Calculated properties

Calculations on an F atom (bonded to B) of intact adsorbed BF3 on bare m-HfO₂(001) surface (adsorbed at an areal density of 0.95/nm²) with PBEsol ΔSCF on r2SCAN+rVV10 geometries (remark: its lab check passed, but had no case like this; the surface is metastable, as it has a lower form; partly dissociated, with a bond stretched by over 18%; at best metastable, as a reacted form is lower; a bond of the surface opens) yield a core-level F 1s binding energy (from the vacuum level of the adsorbate-free surface, calibrated to one measured line) of 692.04 eV.